{"compound": "InAl4P4As", "space_group": "R3m", "method": "DFT (r2SCAN)", "min. optical phonon freq. at Γ (imag. as negative) [cm⁻¹]": 51.84, "relative permittivity ε_r (electronic contribution, averaged over directions)": 7.869, "n_∞ (orientational average)": 2.805, "extraordinary minus ordinary refractive index": 0.018}
{"compound": "marshite (copper(I) iodide)", "system": "under 1 GPa pressure", "method": "DFT (PBEsol)", "ν_VRH": 0.365, "polycrystalline longitudinal elastic wave velocity v_l [km/s]": 3.543, "aggregate shear-wave velocity V_S [km/s]": 1.634, "Debye temperature (elastic) [K]": 185.8, "lab value": "CuI (zincblende, F-43m) at ambient pressure: longitudinal speed of sound = 2.797 km/s (single crystal, 300 K, Hill average of single-crystal constants, ultrasonic pulse), Debye temperature = 181 K"}
{"compound": "Ag3PS2Te2", "space_group": "C2", "method": "HISS", "volume [Å3/atom]": 25.6}
{"compound": "Ag5Cu", "space_group": "P4/mmm", "method": "DFT (PBEsol)", "remark": "without LO-TO splitting", "highest phonon wavenumber at q = 0 (without LO–TO splitting) [cm⁻¹]": 199}
{"compound": "Al5LaY4", "space_group": "P4/mmm", "method": "r2SCAN+rVV10", "volume [Å3/atom]": 24.0}
{"compound": "Al4GaBAs6", "space_group": "Cm", "method": "r2SCANh+SOC", "theoretical band-gap energy [eV]": 1.39}
{"compound": "delta-tungsten mononitride", "space_group": "P-6m2", "system": "[1-100], [11-20] shear strain component = +3.6%", "method": "DFT (PBEsol)", "remark": "without LO-TO splitting", "highest phonon wavenumber at q = 0 (without LO–TO splitting) [cm⁻¹]": 483}
{"compound": "ordered Cd0.75Hg0.25Te", "space_group": "R3m", "method": "DD-r2SCANH", "theoretical minimum vertical band gap [eV]": 1.032, "lab value": "Cd0.75Hg0.25Te (alloy, F-43m): optical gap = 1.03 eV (film, electrodeposited, annealed at 300 C, optical absorption)"}
{"compound": "Pd", "space_group": "Fm-3m", "system": "-1.6% uniaxial strain along [111]", "method": "BLYP", "electronic density of states near the Fermi level (within about 0.2 eV) [states/eV per atom]": 2.455, "Fermi-surface average of v_F [10⁵ m/s]": 2.567, "Drude ħω_p (rms average over x, y and z) [eV]": 6.572, "basal-plane Drude plasma energy ħω_p [eV]": 6.421, "ħω_p,c [eV]": 6.864, "product of resistivity and electron mean free path, averaged over directions [10⁻¹⁶ Ω m²]": 4.748, "lab value": "unstrained Pd (Fm-3m): plasma energy = 5.67 eV (from infrared Drude fit, optical), plasma energy = 6.5 eV (crystalline, Drude fit), plasma energy = 6.5 eV (crystalline, Drude range up to 0.16 eV, damping 0.16 eV, optical)"}
{"compound": "B3 zinc oxide", "method": "r2SCAN+D3(BJ)", "remark": "doubtful", "ε(0)": 9.1, "lab value": "ZnO (wurtzite, P63mc): static permittivity = 8.5 (averaged)"}
{"compound": "HfZnN2", "space_group": "R-3m", "method": "DFT (r2SCAN)", "volume [Å3/atom]": 13.7}
{"compound": "LaCO3F", "space_group": "P-62m", "system": "[0001], [11-20] shear strain component = +2.4%", "method": "DFT (PBEsol)", "energy relative to the unstrained structure [meV atom⁻¹]": 0.793, "shear stress τ [GPa]": 0.866}
{"compound": "Ba2HfTiRh2P4", "space_group": "C222", "method": "AM05", "ΔE_f [eV per atom]": -1.09}
{"compound": "ScPSe3", "space_group": "P2_1/m", "method": "PET-OMAD-S+D3(BJ) (machine-learned potential)", "remark": "without LO-TO splitting", "highest phonon wavenumber at q = 0 (without LO–TO splitting) [cm⁻¹]": 353}
{"compound": "IrPbKH6", "space_group": "F-43m", "method": "LC-ωPBE", "theoretical band-gap energy [eV]": 7.80}
{"compound": "LaAu2Si2", "space_group": "I4/mmm", "method": "DFT (PBEsol)", "min. optical phonon freq. at Γ (imag. as negative) [cm⁻¹]": 64.76}
{"compound": "MgHg3S2Te2", "space_group": "Pm", "system": "+0.8% biaxial strain in the (001) plane", "method": "hybrid DFT (HSE06)", "theoretical band-gap energy [eV]": 0.46}
{"compound": "RbHBrI", "space_group": "Pm", "method": "MS0", "CBM effective mass [mₑ]": 0.42}
{"compound": "PbGe4Si", "space_group": "P3m1", "method": "DFT (PBEsol)", "volume [Å3/atom]": 25.0}
{"compound": "AlNiMoW", "space_group": "F-43m", "method": "MACE-MPA-0 (machine-learned potential)", "remark": "without LO-TO splitting", "highest phonon wavenumber at q = 0 (without LO–TO splitting) [cm⁻¹]": 238}
{"compound": "ordered NbAs0.5P0.5", "space_group": "Pc", "system": "[100], [010] shear strain component = +5.4%", "method": "hybrid DFT (HSE06)", "theoretical band-gap energy [eV]": 0.00}
{"compound": "AuAgBa2O4", "space_group": "C2/m", "method": "MACE-MPA-0 (machine-learned potential)", "volume [Å3/atom]": 18.7}
{"compound": "NbIrCuAl", "space_group": "F-43m", "method": "Hartree-Fock", "theoretical minimum vertical band gap [eV]": 6.365}
{"compound": "Cu2BeCl4", "space_group": "I-42m", "method": "DFT (PBEsol)", "remark": "doubtful: two programs disagree under PBEsol", "ν_VRH": 0.319, "polycrystalline longitudinal elastic wave velocity v_l [km/s]": 3.891}